[r2SCAN] amorphous InGaZnO4, O atom (bonded to 1 In, 1 Ga and 2 Zn; 2.74 Å from the defect) at interstitial H (charge -1; as H on metal; nearest metals Zn at 1.6 Å, Zn at 1.8 Å, In at 2.7 Å, In at 2.7 Å and Zn at 3.2 Å) (remark: such values missed their lab check; a learned potential made the glass; usually not the lowest form at this charge; includes a lasting rearrangement of the glass): quadrupole coupling C_Q of ¹⁷O = 3.01 MHz, field-gradient asymmetry η = 0.53
[LAK on r2SCAN geometries] amorphous InGaO_x (In/Ga = 1/1), O atom (bonded to 3 In; 2.45 Å from the defect) at an O vacancy (charge 0; the missing O was bonded to 3 In and 1 Ga; nearest metals Ga at 1.7 Å, In at 2.0 Å, In at 2.5 Å, In at 2.7 Å and In at 3.2 Å) (remark: such values missed their lab check; a learned potential made the glass; it may ionize in a larger cell): quadrupole coupling C_Q of ¹⁷O = 4.38 MHz
[LAK on r2SCAN geometries] amorphous In-Ga-Zn-O (In:Ga:Zn = 3:1:2), O atom (bonded to 3 In and 1 Ga at 1.88 to 2.42 Å), defect-free, melt-quenched sample 6 (remark: such values missed their lab check; a learned potential made the glass): quadrupole coupling C_Q of ¹⁷O = 2.63 MHz
[r2SCAN with semicore states] amorphous In-Ga-Zn-O (In:Ga:Zn = 2:2:1), O atom (bonded to 1 In, 2 Ga and 1 Zn at 1.93 to 2.43 Å), defect-free, melt-quenched sample 5 (remark: such values missed their lab check; a learned potential made the glass): quadrupole coupling C_Q of ¹⁷O = 2.95 MHz
[LAK on r2SCAN geometries] amorphous In-Ga-Zn-O (In:Ga:Zn = 1:1:2), O atom (bonded to 1 In, 1 Ga and 1 Zn; 2.80 Å from the defect) at an O vacancy holding two H (charge +2; as one H on metal and a hydroxyl; the missing O was bonded to 2 In and 2 Zn; nearest metals Zn at 1.8 Å, In at 2.1 Å, In at 2.4 Å, Zn at 3.0 Å and Ga at 3.4 Å) (remark: such values missed their lab check; a learned potential made the glass): quadrupole coupling C_Q of ¹⁷O = 4.10 MHz
[HSE06 on r2SCAN geometries] amorphous In-Ga-Zn oxide (In:Ga:Zn = 4:1:1), O atom (bonded to 4 In at 2.15 to 2.55 Å), defect-free, quenched sample 3 (remark: such values missed their lab check; a learned potential made the glass; the sign means little, as η is near 1): quadrupole coupling C_Q of ¹⁷O = 1.76 MHz
[HSE06 on r2SCAN geometries] amorphous In-Ga-Zn-O (In:Ga:Zn = 1:1:4), O atom (bonded to 1 In and 3 Zn; 3.27 Å from the defect) at an O vacancy (charge 0; the missing O was bonded to 4 Zn; nearest metals Zn at 1.5 Å, Zn at 1.8 Å, Zn at 1.9 Å, Zn at 3.2 Å and Zn at 3.3 Å) (remark: such values missed their lab check; a learned potential made the glass): quadrupole coupling C_Q of ¹⁷O = -1.77 MHz